DFT results

A thin film exposing the (100) face of KCuO2 (approximately 9 Å thick, with Na on the outermost K sites) was studied in HISS, where its electron affinity χ equals 3.47 eV. Within HSE, a (0 0 1) slab of monoclinic CaZnP (C2/m) (18.8 Å thick layer) is found to have an electron affinity χ of 1.78 eV. A (0 1 0) slab of monoclinic Cu2ZnSnSeTe3 (Cm) (8.5 Å thick layer) was studied in LDA, where its electron affinity χ equals 3.89 eV. A (1 0 0) slab of monoclinic K2CdSnS4 (C2) (7.1 Å thick layer) was studied in LDA, where its electron affinity χ equals 3.85 eV. A (11-20) slab of rhombohedral BeHgS2 (R3m) (9.3 Å thick layer) was studied in LDA, where its electron affinity χ equals 4.50 eV. The (11-20) surface of Cd3HgTe4 (P3m1) (6.9 Å film) was studied in HSE, where its electron affinity χ equals 3.55 eV. A (11-20) slab of rhombohedral ordered Cd0.6Hg0.4S0.4Te0.6 (R3m) (8.8 Å thick layer) was studied in vdW-DF2, where its electron affinity χ equals 4.20 eV. Within r2SCAN+rVV10, a (1 1 0) slab of monoclinic CaV3O8 (C2/m) (9.3 Å thick layer) is found to have an electron affinity χ of 4.69 eV. Within r2SCAN+D3(BJ)-ATM, a (1 0 0) slab of monoclinic In5GaAs2Sb4 (C2) (13.4 Å thick layer) is found to have an electron affinity χ of 4.25 eV. A (11-20) slab of hexagonal Ba2AgAuAs2 (P-6m2) (6.8 Å thick layer) was studied in v2-sregTM, where its electron affinity χ equals 3.59 eV. Within r²SCAN, a (1 0 0) slab of monoclinic RbMgMnCl6 (C2) (13.0 Å thick layer) is found to have an electron affinity χ of 6.37 eV. A (0 1 0) slab of monoclinic MgHg2SeTe2 (Cm) (9.0 Å thick layer) was studied in PBEsol+D3, where its electron affinity χ equals 4.21 eV. A (11-20) slab of rhombohedral K4HgP2 (R-3m) (11.2 Å thick layer) was studied in GGA-PBEsol, where its electron affinity χ equals 2.07 eV. Within r²SCAN, the (010) surface of In3AlN3P (Cm) (10.7 Å film) is found to have an electron affinity χ of 4.11 eV. Within GGA-PBEsol, a (1 1 0) slab of monoclinic CaPSe3 (P21/c) (9.0 Å thick layer) is found to have an electron affinity χ of 4.64 eV. Within r2SCAN+rVV10, a (1 1 0) slab of tetragonal ordered ZnSe0.5Te0.5 (I-42d) (10.4 Å thick layer) is found to have an electron affinity χ of 3.44 eV. Within TM, the (100) surface of Zn2AlNO2 (Cmc21) (14.2 Å film) is found to have an electron affinity χ of 3.73 eV. Within sX-LDA, the (110) surface of Rb2Te5 (C2/m) (6.7 Å film) is found to have an electron affinity χ of 2.78 eV. Within r²SCAN, a (0 0 1) slab of monoclinic Ba3Si2As4 (C2/c) (9.7 Å thick layer) is found to have an electron affinity χ of 2.78 eV. A (11-20) slab of rhombohedral InScO3 (R3m) (3.4 Å thick layer) was studied in r²SCAN, where its electron affinity χ equals 3.33 eV. A sheet of WSTe (Pm) (1 layer) was studied in rVV10, where its electron affinity χ equals 3.89 eV. Within r²SCAN, a (11-20) slab of rhombohedral CsReCl6 (R-3) (4.7 Å thick layer) is found to have an electron affinity χ of 6.19 eV. Within r²SCAN, a (1 0 0) slab of orthorhombic CdVO3 (Pnma) (7.1 Å thick layer) is found to have an electron affinity χ of 3.50 eV. A sheet of NaTaBr6 (C2/m) (1 layer) was studied in SG4, where its electron affinity χ equals 4.76 eV. A (11-20) slab of rhombohedral ordered Hg0.2Zn0.8Te (R3m) (6.5 Å thick layer) was studied in GGA-PBEsol, where its electron affinity χ equals 3.72 eV. Experiment gives ZnSe (F-43m) an electron affinity of 4.09 eV (approximate value). Within optB88-vdW, the (11-20) surface of ZnSe (R3m) (6.0 Å film) is found to have an electron affinity χ of 3.51 eV. Within r2SCAN+D3(BJ), a nanosheet of rhombohedral SiP (R3m) (1L nanosheet) is found to have an electron affinity χ of 4.49 eV. A (1 1 0) slab of cubic RbNa2Bi (Fm-3m) (8.5 Å thick layer) was studied in r²SCAN, where its electron affinity χ equals 3.01 eV. Within vdW-DF, a nanosheet of rhombohedral PtSe2 (R-3m) (3 ML) is found to have an electron affinity χ of 4.68 eV. A (1 0 0) slab of tetragonal YSc4N5 (I4/m) (3.6 Å thick layer) was studied in r²SCAN, where its electron affinity χ equals 2.35 eV. Within r2SCAN+D3(BJ), a sheet of TeSe2 (C2/m) (4 layers) is found to have an electron affinity χ of 4.16 eV. A sheet of Ta2Cr2O11 (R-3m) (1 layer) was studied in r2SCAN+D3(BJ), where its electron affinity χ equals 6.46 eV.